First-principles data

| Crystal | Space group | Theory | Inverse screening length [Å⁻¹] |
|---|---|---|---|
| CuGa₃As₂Te₂ | P-4m2 | a fit to the RPA's screening (on r2SCAN's bands) | 1.19 |